Calculated properties

[DFT (r2SCAN)] CsZn2 (space group Imma) (remark: without LO-TO splitting): top optical phonon = 276 cm⁻¹
[DFT (r2SCAN)] monoclinic Cs5F2H3 (space group C2/m): shortest distance from Cs to its first shell of neighbours = 3.029 Å, longest distance from Cs to its first shell of neighbours = 3.175 Å